Crystal, System, Method, Remark, Stable charge across the gap of amorphous Si3N4 [e]
O vacancy close to the interface between SiO2 and the underlying Si3N4, "5.2 Å into the amorphous SiO2 from interface 2, at a site bonded to 2 Si", TASK, one site in one model; shallow levels aren't counted, 0.00